[TASK] vacant O site near the boundary between non-crystalline SiO₂ and non-crystalline InGaZnO₄, 0.7 Å into the a-InGaZnO₄ from interface 2 (remark: one site in one model; one charge is only metastable; the glass itself may hold the carrier; a lower structure may be missing; the same calculation in HSE06 missed its lab check): (+2/+1) charge transition level above the VBM of amorphous InGaZnO₄ = 2.81 eV, (+2/0) charge transition level above the VBM of amorphous InGaZnO₄ = 2.49 eV